## tetragonal CaSi$_{2}$
derived from the RPA on formation and cohesion (on PBEsol's orbitals) results
RPA formation energy per Ca atom: -0.91 eV